Computed values

| Compound | Space group | Method | Mean Bader charge (Hg) [e] | Mean Bader charge (Cd) [e] | Mean Bader charge (Te) [e] |
|---|---|---|---|---|---|
| HgCd7Te8 | F-43m | r²SCAN+rVV10 | 0.19 | 0.61 | -0.55 |